Calculated properties

[PET-OMAD-S (machine-learned potential)] RbMgAs (space group P4/nmm, tetragonal): polycrystalline shear modulus in the Voigt-Reuss-Hill approximation = 16.68 GPa, VRH Young's modulus = 40.95 GPa, elastic modulus C11 = 59.20 GPa, elastic modulus C12 = 9.80 GPa, elastic modulus C13 = 14.48 GPa, elastic modulus C33 = 34.46 GPa
[PET-OMat-S (machine-learned potential)] Ba₂FeIr₄Ge₃ (space group P-4m2, tetragonal): polycrystalline shear modulus in the Voigt-Reuss-Hill approximation = 42.88 GPa, VRH Young's modulus = 113.0 GPa, elastic modulus C11 = 157.8 GPa, elastic modulus C12 = 85.25 GPa, elastic modulus C13 = 81.41 GPa, elastic modulus C33 = 127.1 GPa
[MACE-MPA-0 (machine-learned potential)] WPd₂Ni₂ (space group C2/m, monoclinic): polycrystalline shear modulus in the Voigt-Reuss-Hill approximation = 79.79 GPa, VRH Young's modulus = 212.7 GPa, VRH Poisson's ratio = 0.333, speed of sound (longitudinal, polycrystalline) = 5.037 km s⁻¹, transverse acoustic velocity v_T in polycrystalline form = 2.522 km s⁻¹, Debye temperature from elastic constants = 352.8 K
[PET-OMAD-S (machine-learned potential)] TiNb₂AlC₂ (space group P6₃/mmc, hexagonal): polycrystalline shear modulus in the Voigt-Reuss-Hill approximation = 116.3 GPa, VRH Young's modulus = 285.5 GPa, elastic modulus C11 = 311.5 GPa, elastic modulus C12 = 85.49 GPa, elastic modulus C13 = 117.0 GPa, elastic modulus C33 = 307.6 GPa
[PET-OMAD-S (machine-learned potential)] Zr3C2N (space group Immm): polycrystalline shear modulus in the Voigt-Reuss-Hill approximation = 155.1 GPa, VRH Young's modulus = 377.9 GPa, VRH Poisson's ratio = 0.218, speed of sound (longitudinal, polycrystalline) = 7.863 km s⁻¹, transverse acoustic velocity v_T in polycrystalline form = 4.721 km s⁻¹, Debye temperature from elastic constants = 671.8 K
[SevenNet-0 (machine-learned potential)] IrPd (space group I4₁/amd, tetragonal), using the IrNi cell parameters: polycrystalline shear modulus in the Voigt-Reuss-Hill approximation = 125.6 GPa, VRH Young's modulus = 353.4 GPa, elastic modulus C11 = 714.9 GPa, elastic modulus C12 = 594.8 GPa, elastic modulus C13 = 597.9 GPa, elastic modulus C33 = 656.2 GPa
[PET-OMat-S (machine-learned potential)] Nb₁₀Si₆C (space group P-31m, trigonal): polycrystalline shear modulus in the Voigt-Reuss-Hill approximation = 105.6 GPa, VRH Young's modulus = 266.6 GPa, elastic modulus C11 = 358.6 GPa, elastic modulus C12 = 132.4 GPa, elastic modulus C13 = 98.81 GPa, elastic modulus C33 = 312.5 GPa
[SevenNet-l3i5 (machine-learned potential)] MnNi5 (space group Cmmm): polycrystalline shear modulus in the Voigt-Reuss-Hill approximation = 78.35 GPa, VRH Young's modulus = 203.9 GPa, VRH Poisson's ratio = 0.301, speed of sound (longitudinal, polycrystalline) = 5.601 km s⁻¹, transverse acoustic velocity v_T in polycrystalline form = 2.986 km s⁻¹, Debye temperature from elastic constants = 447.0 K